Calculated properties

According to r2SCAN+rVV10//rev-vdW-DF2, the dissociation of adsorbed CH2CHCHCO into adsorbed CHCHCHCO and H on Ru(0001) (remark: the same calculation in rev-vdW-DF2 missed its lab check) has an activation barrier from the adsorbed reactant of 0.36 eV and an energy of the transition state relative to the gas-phase reactant of -3.39 eV.
According to rev-vdW-DF2, the reaction CH3O* → HCHO* + H* on Mo(111) (remark: this method missed its lab check) has an activation barrier from the adsorbed reactant of 0.64 eV.